Calculated properties

Calculations on interstitial Fe in monoclinic HfO2 (P21/c) (net spin 3 μB at charge +3 and 4 μB at charge +2) with DD-r²SCAN (remark: a lower electronic state was found; such values missed their lab check) yield a relaxation energy (charge +3, from the geometry of charge +2) of 1.35 eV, a Huang Rhys factor (charge +3, from the geometry of charge +2) of 26, an effective phonon energy (charge +3, along the +3/+2 configuration coordinate) of 48 meV, a relaxation energy (charge +2, from the geometry of charge +3) of 1.45 eV, a Huang Rhys factor (charge +2, from the geometry of charge +3) of 30 and an effective phonon energy (charge +2, along the +3/+2 configuration coordinate) of 44 meV.

Calculations on C-site Al in 4H-SiC (at the k site of C, total magnetic moment 1 μ_B for q = +4 and 2 μ_B for q = +3) with DFT (r2SCAN) (remark: it has rearranged away from the named sites; the spin is unsure; a lower electronic state was found; one charge would lose its carrier to a band; from an extrapolated curve; such values missed their lab check) yield a relaxation energy (charge +4, from the geometry of charge +3) of 0.66 eV.

Calculations on a defect pair of O-site N and a vacancy on the O sublattice in c-In2O3 (total magnetic moment 1 μB for q = +2 and 0 μB for q = +1, metastable configuration at q = +1) with DFT (r2SCAN) (remark: one charge is never the lowest (negative U); such values missed their lab check) yield a relaxation energy (charge +2, from the geometry of charge +1) of 0.74 eV, a Huang Rhys factor (charge +2, from the geometry of charge +1) of 26, an effective phonon energy (charge +2, along the +2/+1 configuration coordinate) of 23 meV, a relaxation energy (charge +1, from the geometry of charge +2) of 0.88 eV, a Huang Rhys factor (charge +1, from the geometry of charge +2) of 25 and an effective phonon energy (charge +1, along the +2/+1 configuration coordinate) of 30 meV.

With DD-r²SCAN, we obtain for Te on Si's site next to interstitial C in diamond cubic Si (Fd-3m) (net spin 0 μB at charge +2 and 1 μB at charge +1) (remark: such values missed their lab check) a relaxation energy (charge +2, from the geometry of charge +1) of 0.63 eV, a Huang Rhys factor (charge +2, from the geometry of charge +1) of 21, an effective phonon energy (charge +2, along the +2/+1 configuration coordinate) of 30 meV, a relaxation energy (charge +1, from the geometry of charge +2) of 0.33 eV, a Huang Rhys factor (charge +1, from the geometry of charge +2) of 11 and an effective phonon energy (charge +1, along the +2/+1 configuration coordinate) of 28 meV.

With DD-r²SCAN, we obtain for O-site Se in baddeleyite (ZrO2) (O site in a shell of 4 Zr, mean radius 2.21 Å, charge states +6 and +5 with net moments of 0 μB and 1 μB respectively, the +6 state being metastable) (remark: it has rearranged away from the named sites; one charge is never the lowest (negative U); an unsure charge correction; such values missed their lab check) a relaxation energy (charge +6, from the geometry of charge +5) of 2.01 eV and a relaxation energy (charge +5, from the geometry of charge +6) of 3.16 eV.

With DFT (r2SCAN), we obtain for Si on Ga's site next to a vacancy of Ga in InGaZnO4 (P2/m) (with its cations ordered, net spin 1 μB at charge -1 and 0 μB at charge -2, in a metastable form at charge -1) (remark: one charge is never the lowest (negative U); such values missed their lab check) a relaxation energy (charge -1, from the geometry of charge -2) of 0.43 eV, a Huang Rhys factor (charge -1, from the geometry of charge -2) of 11, an effective phonon energy (charge -1, along the -1/-2 configuration coordinate) of 26 meV, a relaxation energy (charge -2, from the geometry of charge -1) of 0.51 eV, a Huang Rhys factor (charge -2, from the geometry of charge -1) of 12 and an effective phonon energy (charge -2, along the -1/-2 configuration coordinate) of 30 meV.

With hybrid DFT (HSE06), we obtain for O-site N in ZrHfO4 (Pc) (on the O sublattice with 2 Hf and 2 Zr neighbours, average bond length 2.19 Å, total magnetization 0 μB for q = +7 and 1 μB for q = +6, in a metastable structure at q = +6) (remark: it has rearranged away from the named sites; one charge is never the lowest (negative U); an unsure charge correction; a lower structure may be missing; such values missed their lab check) a relaxation energy (charge +7, from the geometry of charge +6) of 1.17 eV, a Huang Rhys factor (charge +7, from the geometry of charge +6) of 29, an effective phonon energy (charge +7, along the +7/+6 configuration coordinate) of 34 meV and an effective phonon energy (charge +6, along the +7/+6 configuration coordinate) of 33 meV.

Calculations on a defect pair of Si-site Zr and the Li interstitial in quartz (SiO2) (P3_221) (M_tot = 0 μ_B at q = +1, M_tot = 1 μ_B at q = 0) with DFT (r2SCAN) (remark: from an extrapolated curve; such values missed their lab check) yield a relaxation energy (charge 0, from the geometry of charge +1) of 1.17 eV and a Huang Rhys factor (charge 0, from the geometry of charge +1) of 32.

With DFT (r2SCAN), we obtain for a defect pair of Al-site Y and a vacancy on the O sublattice in corundum (Al2O3) (M_tot = 1 μ_B at q = +3, M_tot = 0 μ_B at q = +2) (remark: one charge would lose its carrier to a band; from an extrapolated curve; such values missed their lab check) a relaxation energy (charge +3, from the geometry of charge +2) of 1.09 eV and a Huang Rhys factor (charge +3, from the geometry of charge +2) of 18.

Calculations on a vacancy on the B sublattice in h-BN (M_tot = 2 μ_B at q = -1, M_tot = 1 μ_B at q = -2) with DFT (r2SCAN) (remark: such values missed their lab check) yield a relaxation energy (charge -1, from the geometry of charge -2) of 1.33 eV and a relaxation energy (charge -2, from the geometry of charge -1) of 0.77 eV.

With DFT (r2SCAN), we obtain for Sn-site Bi in rutile SnO2 (P4_2/mnm) (M_tot = 0 μ_B at q = +1, M_tot = 1 μ_B at q = 0) (remark: such values missed their lab check) a relaxation energy (charge +1, from the geometry of charge 0) of 0.82 eV, a Huang Rhys factor (charge +1, from the geometry of charge 0) of 13, an effective phonon energy (charge +1, along the +1/0 configuration coordinate) of 56 meV, an effective phonon energy (charge 0, along the +1/0 configuration coordinate) of 50 meV and an emission width at 0 K (hole capture at charge 0) of 0.53 eV.

With DFT (r2SCAN), we obtain for a defect pair of Si-site B and N-site C in beta-Si3N4 (N site, CN = 3 (Si), d_avg = 1.73 Å, M = 1 μB (q = +1), 0 μB (q = 0)) (remark: from an extrapolated curve; such values missed their lab check) a relaxation energy (charge +1, from the geometry of charge 0) of 1.75 eV and a Huang Rhys factor (charge +1, from the geometry of charge 0) of 32.

With DD-r²SCAN, we obtain for Al on Y's site in cubic Y2O3 (Ia-3) (on the Y site with 6 O neighbours at a mean 2.28 Å, net spin 0 μB at charge 0 and 1 μB at charge -1) (remark: from an extrapolated curve; such values missed their lab check) a relaxation energy (charge -1, from the geometry of charge 0) of 1.20 eV and a Huang Rhys factor (charge -1, from the geometry of charge 0) of 31.

Calculations on La-site Ni in hexagonal La2O3 (M_tot = 1 μ_B at q = -2, M_tot = 0 μ_B at q = -3) with DD-r²SCAN (remark: it has rearranged away from the named sites; a lower electronic state was found; such values missed their lab check) yield a relaxation energy (charge -2, from the geometry of charge -3) of 1.26 eV, a Huang Rhys factor (charge -2, from the geometry of charge -3) of 48, an effective phonon energy (charge -2, along the -2/-3 configuration coordinate) of 22 meV, a relaxation energy (charge -3, from the geometry of charge -2) of 1.61 eV, a Huang Rhys factor (charge -3, from the geometry of charge -2) of 63 and an effective phonon energy (charge -3, along the -2/-3 configuration coordinate) of 22 meV.

With hybrid DFT (HSE06), we obtain for S on O's site in wurtzite ZnO (P63mc) (net spin 0 μB at charge +2 and 1 μB at charge +1) (remark: one charge is never the lowest (negative U); from an extrapolated curve; such values missed their lab check) a relaxation energy (charge +2, from the geometry of charge +1) of 2.41 eV and a relaxation energy (charge +1, from the geometry of charge +2) of 2.85 eV.

Calculations on B-site Pd in cubic BAs with DD-RSH-CAM (remark: unreliable, as a larger cell changes the relaxation energy greatly) yield a relaxation energy (hole capture at charge -1) of 0.15 eV and a mean phonon energy (hole capture at charge -1) of 46 meV.